interstitial carbon at the asymmetric 35.4° Σ27 grain boundary (1 -4 1)/(-11 -4 5) in face-centred cubic copper, stability rank 59 (of 65 sites, from the most stable down) by ML interatomic potential, 1.23 solute atoms per nm² of area | LAK + Landauer transport (remark: the same calculation in r2SCAN missed its lab check on pure metals' clean boundaries) | specific resistance added to the clean boundary's 0.158 fΩ m² | specific resistance 0.329 fΩ m² | mean electron reflection probability 27.1 % | Landauer conductance per area 0.8230 ×10¹⁵ S/m²
interstitial B at the Σ3 (111)[1-10] symmetric tilt grain boundary in CsCl-type NiAl, number of solute atoms per unit GB area = 1.76 nm⁻² | r2SCAN + Landauer transport (remark: this method missed its lab check on pure metals' clean boundaries; may not be converged) | specific resistance added to the clean boundary's 0.010 fΩ m² | specific resistance 0.709 fΩ m² | mean electron reflection probability 43.4 % | Landauer conductance per area 0.6115 ×10¹⁵ S/m²
Ti-decorated bcc Mo Σ11(332)[1-10] symmetric tilt GB, substitutional (Mo replaced), solute loading 4.3 atoms per nm² | PBEsol + Landauer transport (remark: the same calculation in r2SCAN missed its lab check on pure metals' clean boundaries; the solute hardly binds there; the solute's site lies off the boundary plane; may not be converged) | specific resistance added to the clean boundary's -0.031 fΩ m² | specific resistance 0.855 fΩ m² | mean electron reflection probability 51.6 % | Landauer conductance per area 0.6033 ×10¹⁵ S/m²
Σ7(321)[-111] symmetric tilt GB of CsCl-type RuAl with S replacing Ru, number of solute atoms per unit GB area = 1.0 nm⁻² | LAK + Landauer transport (remark: the same calculation in r2SCAN missed its lab check on pure metals' clean boundaries; may not be converged) | specific resistance added to the clean boundary's 0.090 fΩ m² | specific resistance 1.26 fΩ m² | mean electron reflection probability 63.3 % | Landauer conductance per area 0.5004 ×10¹⁵ S/m²
B in fcc Rh (at the Σ3 (111)[1-10] coherent twin STGB), interstitial solute, N/A = 1.33 nm⁻² | LAK + Landauer transport (remark: the same calculation in r2SCAN missed its lab check on pure metals' clean boundaries; the solute hardly binds there; the solute's site lies off the boundary plane; may not be converged) | specific resistance added to the clean boundary's 0.0264 fΩ m² | specific resistance 0.0936 fΩ m² | mean electron reflection probability 17.3 % | Landauer conductance per area 1.849 ×10¹⁵ S/m²
interstitial N at the Σ5 (210)[001] symmetric tilt grain boundary in L12 Al3Sc, 0.89 solute atoms per nm² | LAK + Landauer transport (remark: the same calculation in r2SCAN missed its lab check on pure metals' clean boundaries; may not be converged) | specific resistance added to the clean boundary's 0.050 fΩ m² | specific resistance 1.61 fΩ m² | mean electron reflection probability 48.0 % | Landauer conductance per area 0.2987 ×10¹⁵ S/m²
W-doped (11-22)[1-100] symmetric tilt grain boundary in hcp Ru, substitutional (Ru replaced), solute loading 4.23 atoms per nm² | PBEsol + Landauer transport (remark: the same calculation in r2SCAN missed its lab check on pure metals' clean boundaries; may not be converged) | specific resistance added to the clean boundary's 0.13 fΩ m² | specific resistance 0.523 fΩ m² | mean electron reflection probability 46.6 % | Landauer conductance per area 0.8917 ×10¹⁵ S/m²
Cl at the Σ3 (111)[1-10] symmetric tilt grain boundary (coherent twin) in fcc Ir, substituting for Ir, 5.21 solute atoms per nm² | LAK + Landauer transport (remark: the same calculation in r2SCAN missed its lab check on pure metals' clean boundaries; the solute changed the boundary's structure; may not be converged) | specific resistance added to the clean boundary's 0.836 fΩ m² | specific resistance 0.936 fΩ m² | mean electron reflection probability 63.5 % | Landauer conductance per area 0.6782 ×10¹⁵ S/m²
MoSi2 (C11b structure) with Si replaced by Cu at the (112)[1-10] STGB, number of solute atoms per unit GB area = 4.89 nm⁻² | r2SCAN + Landauer transport (remark: this method missed its lab check on pure metals' clean boundaries; may not be converged; sensitive to the cell, as the crystal has few channels) | specific resistance added to the clean boundary's 4.5 fΩ m² | specific resistance 19.4 fΩ m² | mean electron reflection probability 71.6 % | Landauer conductance per area 0.03694 ×10¹⁵ S/m²
interstitial oxygen in the asymmetric (-5 -3 4)/(-3 2 1) boundary with 31° misorientation in θ-phase CuAl2, stability rank 1 (of 88 sites, from the most stable down) by ML interatomic potential, 0.91 solute atoms per nm² of area | PBEsol + Landauer transport (remark: the same calculation in r2SCAN missed its lab check on pure metals' clean boundaries) | specific resistance added to the clean boundary's 0.070 fΩ m² | specific resistance 1.00 fΩ m² | mean electron reflection probability (incident from the (-5 -3 4) grain) 50.3 % | mean electron reflection probability (incident from the (-3 2 1) grain) 48.7 % | Landauer conductance per area 0.4944 ×10¹⁵ S/m²
S substituting for Si at the Σ11 (113)[1-10] symmetric tilt grain boundary in fluorite CoSi2, 2.13 solute atoms per nm² | PBEsol + Landauer transport (remark: the same calculation in r2SCAN missed its lab check on pure metals' clean boundaries; may not be converged) | specific resistance added to the clean boundary's 0.67 fΩ m² | specific resistance 2.55 fΩ m² | mean electron reflection probability 67.3 % | Landauer conductance per area 0.2644 ×10¹⁵ S/m²
Si substituting for Ni at the (101) twin boundary in MnP-type NiSi, 0.99 solute atoms per nm² | PBEsol + Landauer transport (remark: the same calculation in r2SCAN missed its lab check on pure metals' clean boundaries; a lower structure may exist; may not be converged) | specific resistance added to the clean boundary's -0.17 fΩ m² | specific resistance 1.44 fΩ m² | mean electron reflection probability 47.7 % | Landauer conductance per area 0.3308 ×10¹⁵ S/m²
O-doped Σ7 (321)[-111] symmetric tilt grain boundary of bcc W, interstitial solute, N/A = 1.06 nm⁻² | LAK + Landauer transport (remark: the same calculation in r2SCAN missed its lab check on pure metals' clean boundaries; may not be converged) | specific resistance added to the clean boundary's 0.14 fΩ m² | specific resistance 1.51 fΩ m² | mean electron reflection probability 52.3 % | Landauer conductance per area 0.3463 ×10¹⁵ S/m²